Calculations on a Mo_W^× center in hexagonal Mo2Ru3W (No. 187) (54-atom host supercell, chemical potentials taken from the elemental phases) with r2SCAN yield an energy of formation of -0.08 eV.

With HSE06, we obtain for a 2D sheet of orthorhombic Br3NaSn (No. 36) (2 layers thick) a calculated lowest direct band-gap energy E_dir of 3.239 eV.

With PBEsol, we obtain for a neutral Fe-on-Ni antisite (site 3 of 3) in Fe3CoPtNi3 (Fmmm) (32-atom cell) an average DOS within approximately ±0.4 eV of the Fermi level of 0.958 states/eV per atom, an electron spin polarization in an energy window around EF of -35.93 %, a net spin magnetization integrated over the cell of 49.07 Bohr magnetons and a max. atomic spin moment ms of 2.744 Bohr magnetons.

With r2SCAN, we obtain for a neutral Zn vacancy in Sc2ZrZn (P4/mmm) (32-atom cell, from the pure elements) an energy of formation of 1.65 eV.

With r2SCAN, we obtain for the tetragonal C5HfTa4 (110) surface (No. 139) (8.9 Å thick) a mean NN distance of 2.148 Å, a slab thickness between the outermost nuclei of 6.872 Å and a shortest interatomic distance of 2.036 Å.

Calculations on a Li_i^× center in cubic ordered BaZr0.5Ti0.5O3 (No. 225) (40-atom host supercell, chemical potentials taken from the elemental phases) with PBEsol yield an energy of formation of 1.01 eV.

Calculations on Y3CuGeSe7 (P63) with r2SCAN yield a calculated width of the largest electronic gap close to EF of 1.481 eV and a calculated energy gap between occupied and unoccupied states of 1.481 eV.

Calculations on orthorhombic ordered Hg0.5Zn0.5Se (No. 33) with PBEsol yield a GH of 19.68 GPa, a Young's modulus E in the Hill approximation of 52.98 GPa, a Voigt-Reuss-Hill Poisson ratio ν_VRH of 0.346, an isotropic aggregate VP of 3.468 km s⁻¹, a S-wave velocity of the polycrystalline material of 1.683 km s⁻¹ and a Debye temperature (elastic) of 191.8 K.

Calculations on the tetragonal InPd8 (110) surface (No. 139) (17.6 Å thick) with BEEF-vdW yield a calculated E_gap of 0.00 eV.

With r²SCAN+rVV10, we obtain for YLuAu6 (Pmm2) an average volume per atom of 19.1 A^3/atom.

With HSE06, we obtain for VP4 (C2/c) (remark: doubtful: it includes the strain energy of another functional's geometry) a formation energy of -0.41 eV atom⁻¹.

With PBEsol, we obtain for a V_Na^× center in kosmochlor (CrNaO6Si2) (40-atom simulation cell) a net spin magnetization integrated over the cell of 11 Bohr magnetons and a max. atomic spin moment ms of 2.378 Bohr magnetons.

With HSE06, we obtain for a Bi_In center in tetragonal AlIn2Te4 (No. 121) (site fraction 1/8) (remark: doubtful: it relaxed to a cell whose proportions differ from the given one's by over 8%) an average DOS within approximately ±0.4 eV of the Fermi level of 0.212 states/eV per atom.

With r²SCAN+SOC, we obtain for the monoclinic CdMgTe3Zn (010) surface (No. 8) (8.9 Å thick) (remark: doubtful: it includes the strain energy of another functional's geometry) a surface energy σ of 0.30 J/m².

Calculations on a S_Te center in hexagonal PdSrTe (No. 194) (site fraction 1/18) with HISS+SOC yield a calculated width of the largest electronic gap close to EF of 0.723 eV and a calculated energy gap between occupied and unoccupied states of 0.723 eV.

With vdW-DF3-opt2, we obtain for a 2D sheet of monoclinic ordered HfSe0.5Te1.5 (No. 6) (1 layer thick) (remark: doubtful: it includes the strain energy of another functional's geometry) a formation energy of -0.85 eV atom⁻¹.

With rev-vdW-DF2, we obtain for CoPt3Ni2 (C2/m) a net spin moment of 0.70 Bohr magnetons per atom.

Calculations on orthorhombic CoNi5Zn6 (No. 65) with SOGGA yield an average DOS within approximately ±0.4 eV of the Fermi level of 0.480 states/eV per atom.

With HSE06, we obtain for trigonal Ag5Bi2O6 (No. 162) an average DOS within approximately ±0.4 eV of the Fermi level of 0.192 states/eV per atom.

Calculations on monoclinic ordered LuAl0.75Ga0.25C (No. 8) with r2SCAN yield a mean separation ⟨d⟩ between aluminum and its 2 closest neighbors of 2.045 Å.

Calculations on SrAl4Ga2 (Pmm2) with optB88-vdW yield an average DOS within approximately ±0.4 eV of the Fermi level of 0.301 states/eV per atom.

Calculations on the tetragonal AlAs2In2Sb (100) surface (No. 119) (4.3 Å thick) with HSE06 yield a calculated lowest direct band-gap energy E_dir of 1.663 eV.

With PBEsol, we obtain for the orthorhombic In2PdSc (001) surface (No. 63) (10.9 Å thick) a surface energy σ of 1.38 J/m².

With BEEF-vdW, we obtain for the tetragonal CrCs4Te4 (110) surface (No. 121) (21.2 Å thick) (remark: doubtful: it includes the strain energy of another functional's geometry) a surface energy σ of 0.24 J/m².

Calculations on a neutral Mg vacancy (4-fold site) in Mg5Zn2In (Fmmm) (32-atom cell) with PBEsol yield an average DOS within approximately ±0.4 eV of the Fermi level of 0.381 states/eV per atom.

With r2SCAN, we obtain for a V_Ba^× center in monoclinic Ba2O6ReSr (No. 12) (30-atom host supercell, chemical potentials taken from the elemental phases) an energy of formation of 3.53 eV.

With r²SCAN+D3(BJ), we obtain for triclinic Se6Sn3Te2Zr (No. 1) (remark: doubtful: it includes the strain energy of another functional's geometry) an alloy formation enthalpy from the Cc parent compounds Zr2Se3Te and Sn2Se3Te of 43.70 meV atom⁻¹.

With r²SCAN+rVV10, we obtain for monoclinic CoGeSc2Si (No. 12) a formation energy of -0.86 eV atom⁻¹.

With r²SCAN+SOC, we obtain for rhombohedral Ni4Ti3 (No. 148) an average DOS within approximately ±0.4 eV of the Fermi level of 0.780 states/eV per atom.

Calculations on BiMoN3 (C2/c) with r2SCAN yield a harmonic average of the effective mass of holes over crystal directions of 0.515 m0 and a median photon energy of the optical transitions of 3.892 eV.

Calculations on an Au_Zn center in tetragonal Sb3Ti2Zn (No. 115) (site fraction 1/4) with r2SCAN yield a unit-cell edge length a of 3.841 Å, a cell length c of 8.285 Å, an average bond length at the dopant site (8 nearest neighbors) of 2.851 Å and a volume change per atom of 0.863 %.

With r2SCAN, we obtain for an As_Si center in hexagonal AuN2SiTi4 (No. 187) (site fraction 1/4) a unit-cell edge length a of 3.033 Å, a cell length c of 12.98 Å, an average bond length at the dopant site (12 nearest neighbors) of 2.835 Å and a volume change per atom of 0.560 %.